Simulation summary

MnGe2Se4 [R-3m] was studied in hybrid DFT (HSE06), where its theoretical electronic band gap equals 0.00 eV.
sodium metasilicate (Na2SiO3) [Cmc21] was studied in r2SCAN+rVV10, where its enthalpy of formation equals -2.58 eV atom⁻¹. Measurements on it find a formation enthalpy of -1554.9 kJ/mol (298 K).
Within Boltzmann equation in r2SCAN, Zn3MnSe4 [P-43m] is found to have a proportion of κL due to wave-like phonon tunnelling at 300 K (Boltzmann equation, r2SCAN) of 1.53 % and a mean relative spectral width of the phonon modes at 300 K from Boltzmann transport theory at the r²SCAN level of 1.05 %.
Within Meep, on r2SCAN, GaZn3Sc4 [R-3m] is found to have a contrast for dense lines and spaces on the mask of 91.2 % and a best focus (BF) difference between two pitches on the photomask of 11.2 nm.
Within an optimally tuned hybrid (PBE-based, with a spin-orbit correction), 4H-ZnSe [P63mc] is found to have a theoretical Eg,dir − Eg,fund (OT hybrid functional) of 0.00 eV.
Within DFT (r2SCAN), the (010) surface of La4ZnTe3 [Cmmm] is found to have a γ_surf of 0.54 J m-2.
Within G0W0 from r2SCAN, Al3Y2 [Fdd2] is found to have a G0W0 electron lifetime at 2 eV of 5.3 fs, a G0W0 electron inelastic mean free path at 2 eV of 1.7 nm, a G0W0 electron inelastic mean free path at 5 eV of 0.3 nm, a G0W0 quasiparticle lifetime of holes 2 eV below the Fermi level of 3.3 fs and a hole λ_inel (2 eV, G₀W₀) of 1.3 nm.
Within hybrid DFT (HSE06), magnesium tin nitride (MgSnN2) [Pna21] is found to have a smallest HSE06 direct gap between the first and second conduction bands near the band edge (up to 5 eV) of 2.57 eV.
Within hybrid DFT (HSE06), Sr4Ba3O7 [Immm] is found to have a net magnetization of 0.00 μB per atom.
Within r2SCAN+rVV10, the (11-20) surface plane of GaCaGeH [P3m1] is found to have a γ_surf of 1.03 J m-2.
Within hybrid DFT (HSE06), Cd2HgS3 [Cc] is found to have a κ_lat (a axis, 300 K, HSE06 BTE) of 2.30 W/(m·K), a κph,b (300 K, HSE06 BTE) of 2.12 W/(m·K), a c-axis lattice thermal conductivity at 300 K from the Boltzmann transport equation with HSE06 of 2.38 W/(m·K), a phonon MFP at 50% of cumulative κL at 300 K from the HSE06 Boltzmann transport equation of 58.4 nm, a directionally averaged lattice thermal conductivity κL of the isotopically pure crystal at 300 K from the HSE06 phonon BTE of 2.28 W/(m·K) and a four-phonon scattering fraction for heat-carrying phonons at 300 K (BTE, HSE06) of 28.1 %.
Ti11O18 [P1] was studied in DFT (r2SCAN), where its shear modulus equals 85 GPa and its Young's modulus equals 223 GPa.
Cu2HgGeSe2S2 [C2] was studied in DFT (r2SCAN), where its bulk elastic modulus equals 69 GPa.
AsTe2Se6 [C2/m] was studied in vdW-DF-cx, where its crystallographic density Dx equals 5.88 g/cm^3, its energy relative to competing phases equals 41 meV/atom and its density of states at the Fermi level equals 0.47 per eV per atom.
Within hybrid DFT (HSE06), LiSiBO4 [I-4] is found to have a theoretical Eg (direct) of 9.18 eV.
Within DFT (r2SCAN), chalcopyrite magnesium germanium phosphide is found to have a κL,c(300 K) from DFT (r2SCAN) + phonon BTE of 25.86 W/(m·K).
Within the Wannier-Mott model (on r2SCAN's masses and permittivity), Ag3SbS4 [Pmn21] (remark: by the Wannier-Mott model) is found to have a theoretical binding energy of the exciton associated with the optical gap of 0.02 eV.
Within DFT (r2SCAN), the (001) surface plane of BiYCaSrO6 [P21] is found to have a γ_surf of 1.15 J m-2.
Within fully quasi-harmonic phonons in HSE06+D3 (with r2SCAN's k-mesh correction), Ga2Mg2SeS4 [P-3m1] is found to have a full-QHA orientation-averaged linear expansion coefficient αL at 300 K with the HSE06 hybrid functional of 10.0 ×10⁻⁶ K⁻¹.
The (101) surface plane of In2Ag2TeSe3 [C2] was studied in r2SCAN+rVV10, where its γ_surf equals 0.46 J m-2.
The (010) surface plane of Ir6HfY5 [Cmmm] was studied in DFT (r2SCAN), where its γ_surf equals 1.32 J m-2.
Within DFT (r2SCAN), MnCaC [P42/nnm] is found to have a shear modulus of 45 GPa and a Young's modulus of 112 GPa.
SnHf3O8 [P2] was studied in DFT (r2SCAN) (remark: without LO-TO splitting), where its highest optical phonon frequency at Γ equals 774 cm-1.
wurtzite magnesium telluride was studied in hybrid DFT (HSE06), where its theoretical Eg (direct) equals 3.32 eV and its theoretical electronic band gap Eg with SOC included equals 3.03 eV. Experiment gives it a band gap of 3.49 eV (β, wurtzite, direct).
Be2ZnSe3 [Cc] was studied in DFT (r2SCAN), where its theoretical electronic band gap equals 3.12 eV.
Within r2SCAN, from the optical spectrum, Y3SnN [Pm-3m] is found to have a Drude plasma energy ħω_p of 4.18 eV.
CdK2O2 [Pbcn] was studied in DFT (r2SCAN), where its r2SCAN-BTE phonon thermal conductivity at 300 K, maximised over all directions equals 2.41 W/(m·K).
CaMgGe2O6 [C2/c] was studied in DFT (r2SCAN), where its enthalpy of formation equals -2.46 eV atom⁻¹.
Within DFT (r2SCAN), strontium orthogermanate (Sr2GeO4) [I4/mmm] is found to have an enthalpy of formation of -2.67 eV atom⁻¹.
Hf2ZrN4 [Cmcm] was studied in the Bethe-Salpeter equation for an X-ray absorption spectrum (on r2SCAN's bands) (remark: at one of N's 3 sites), where its N K-edge XANES first-peak cross section (BSE) equals 1.70 Mb.
Y4Sb3Te [Pmmm] was studied in r2SCAN+rVV10, for the best-conducting or the mean polarisation, where its lowest plasmon energy for the electric field along the most conductive direction or averaged over directions equals 0.94 eV.
Within DFT (r2SCAN), FeNbB [P-62m] is found to have a net magnetization of 0.12 μB per atom.